Simulation summary

[mBJ] Al2AsP in R3m: harmonic mean of the directional hole effective masses = 0.390 m₀
[MACE-MPA-0 (machine-learned potential)] RbH2PO3S in Cm, #8: lowest zone-center optical phonon frequency (negative if imaginary) = 64.97 cm⁻¹
[PET-OMat-S (machine-learned potential)] ScV3B8 in P6/mmm, #191: Voigt–Reuss–Hill shear modulus = 230.8 GPa, E_Hill = 528.4 GPa, elastic tensor component C11 = 620.4 GPa, elastic tensor component C12 = 99.74 GPa, elastic tensor component C13 = 94.31 GPa, elastic tensor component C33 = 441.5 GPa
[PET-MAD-S 1.6 (machine-learned potential)] InGa2N3 in Imm2, #44, +2% biaxial strain in the (100) plane, other dimensions held: strain energy = 12.74 meV per atom, average in-plane normal stress (+ tensile, − compressive) = 7.713 GPa
[DFT (r2SCAN)] Ti3IrGa5 in P-62m, on the lattice of Zr3IrGa5: intrinsic resistivity at 300 K = 159.2 uOhm cm
[HISS] Zr5Zn in P-62m, #189, +1.5% shear strain between [1-100] and [11-20]: calculated band-gap energy = 0.00 eV
[hybrid DFT (HSE06)] CoPd3Ni4 in P4/mmm (remark: doubtful: the cell isn't fully relaxed): mean atomic volume = 13.3 Å^3/atom
[DFT (r2SCAN)] BaSrLa2Au8 in Immm, #71: mean density of states in a window of roughly ±0.4 eV centred on EF = 0.548 states/eV per atom
[WC] nickel disulfide in Pnnm, #58: mean density of states in a window of roughly ±0.2 eV centred on EF = 0.746 states/eV per atom
[optPBE-vdW] Y2PdAg in P4/mmm, #123 (remark: doubtful): average band velocity magnitude at EF = 4.575 10⁵ m/s
[DFT (r2SCAN)] NiSiO3 in R-3, -2.25% uniaxial strain along [0001], other dimensions held: largest single-site spin moment (m_max) = 1.675 μ_B, strain energy = 5.607 meV per atom, stress along the uniaxial loading direction (positive for tension) = -9.316 GPa
[DFT (r2SCAN)] SrAl2C2 in P-3m1, +2.4% biaxial strain in the (0001) plane: relative change in the (0001) interplanar spacing = -0.837 %